compound & symmetry & system & method & result & measured \\
\hline
Ni2Ge & P63/mmc & - & SevenNet-l3i5 (machine-learned potential) & volume 11.8 Å³ per atom & - \\
stannic oxide & P6222, no. 180 & - & mBJ & calculated VBM–CBM gap 4.04 eV & SnO2 (rutile, P42/mnm): band gap = 3.7 eV \\
CoZnAsBr & R3m & - & PBEsol & N(E) within ~0.2 eV of EF 0.359 states/eV per atom; ⟨vF⟩ 3.581 10⁵ m/s & - \\
C5Hf8 & R-3m, no. 166 & +1% equibiaxial strain in (0001) & SevenNet-0 (machine-learned potential) & volume 15.4 Å³ per atom & - \\